DFT results

Within ωB97M-V//r2SCAN+rVV10, Zr(NMe2)4 adsorbed on Si0.5Ge0.5(100), with OH on each dimer's Si and H on its Ge, on alternate sides of the row (coverage 0.82 per nm², reacted: ZrC8H25N4 (with H from the surface, on O)) (remark: not checked against measurements; one random arrangement of the alloy; other products may be lower) is found to have a ΔE_ads, reactive, from the gas phase (exothermic < 0) of -2.59 eV.
IrSi growth on Si-terminated IrSi(011) (unit cell with b < a < c) by thermal ALD with IrF6 dosed first and SiH2Cl2 second (doses: 10 Pa for 2 s then 100 Pa for 10 s, with 5 s purges) was studied in a mean-field microkinetic model on optB88-vdW//rev-vdW-DF2 (worse than guessing on published processes) (remark: this model missed its lab check; some by-products' volatility is assumed; saturation is unsure, as dense layers rebuild the surface; no growth of IrSi; that may be false, as this functional puts deposition too far uphill), where its net growth per cycle (GPC) of Ir at 100 °C equals 0.00 atoms/nm², its net growth per cycle (GPC) of Si at 100 °C equals 0.00 atoms/nm², its net growth per cycle (GPC) of Ir at 200 °C equals 0.00 atoms/nm², its net growth per cycle (GPC) of Si at 200 °C equals 0.00 atoms/nm², its net growth per cycle (GPC) of Ir at 300 °C equals 0.00 atoms/nm² and its net growth per cycle (GPC) of Si at 300 °C equals 0.00 atoms/nm².
CH2F2 adsorbed on bare Cu(111) (coverage 1.14 per nm², intact) was studied in r2SCAN+rVV10 (remark: this method missed its lab check), where its adsorption energy E_ads (negative = exothermic) equals -0.27 eV.
Pd on Si's site in alpha-quartz SiO2 (P3221) (net spin 0 μB at charge -2 and 1 μB at charge -3) was studied in DD-r2SCAN (remark: a lower electronic state was found; an unsure charge correction; one vibration describes it poorly; a lower state was found; such values missed their lab check), where its Huang–Rhys factor S for relaxation in charge state -2 from the geometry of charge state -3 equals 86, its effective vibrational energy ħΩ of the charge -2 state along the -2/-3 configuration coordinate equals 19 meV, its Huang–Rhys factor S for relaxation in charge state -3 from the geometry of charge state -2 equals 91, its effective vibrational energy ħΩ of the charge -3 state along the -2/-3 configuration coordinate equals 18 meV and its emission linewidth at 0 K for hole capture by the -3 charge state equals 0.54 eV.
Within rev-vdW-DF2, the reaction Ru(CH3NC(CH3)NCH2)(Me-amd)(CO)2* → Ru(Me-amd)(CO)2* + CH3NC(CH3)NCH2* on Al-terminated RuAl(100) (Me-amd: N,N'-dimethylacetamidinate) (remark: this method missed its lab check) is found to have an ETS − EIS, with the adsorbed reactant as initial state of 0.13 eV.
O on N's site next to a vacancy of N in wurtzite AlN (P63mc) (charge +1, spin 1/2, about Cs symmetry, nucleus: N with 4 Al at 1.87 to 1.90 Å, 3.68 Å from the atom with the most spin, mean of 2 alike) was studied in hybrid DFT (HSE06), where its isotropic ¹⁴N hfcc equals 8.32 MHz, its axial part b of the ¹⁴N hyperfine interaction (A∥ = a_iso + 2b) equals 1.20 MHz, its ¹⁴N NQCC equals 0.23 MHz, its η_EFG equals 0.61, its Voronoi atomic spin population ρ equals 0.025 electrons and its spin-up minus spin-down s occupation in the atom's PAW sphere equals 0.003 electrons.
An H atom (of a hydroxyl; nearest O at 1.014 and 1.64 Å; its O has Ga at 1.92 Å (which has 4 O), Ga at 2.12 Å (5 O), Zn at 2.28 Å (5 O)) at interstitial H (charge -1; as a hydroxyl; nearest metals Ga at 2.5 Å, Ga at 2.6 Å, Zn at 2.6 Å, In at 2.7 Å and Ga at 2.8 Å) in amorphous InGaZnO4 (cooled at 270 K/ps) was studied in HSE06 on r2SCAN geometries (remark: such values missed their lab check, which had only other elements; a learned potential made the glass; it may ionize in a larger cell; metals trap two of the electrons, and in HSE06 such forms are almost never as stable as charge +1; includes a lasting rearrangement of the glass), where its C_Q(²H) equals 0.164 MHz and its quadrupolar asymmetry equals 0.08.
the elementary step Hf(NH)Br* → Hf(NH)* + Br* at the Hf/N-terminated (100) surface of HfN was studied in harmonic transition-state theory on optB88-vdW//rev-vdW-DF2 (remark: the same calculation in rev-vdW-DF2 missed its lab check on barriers; the program warned about an electronic state), where its log10 of the forward rate constant in s⁻¹ at 200 °C equals 4.0, its log10 of the forward rate constant in s⁻¹ at 300 °C equals 5.5, its log10 of the forward rate constant in s⁻¹ at 400 °C equals 6.6 and its lg(k_rev/s⁻¹) at 300 °C, site-normalised, unit coverages equals 11.6.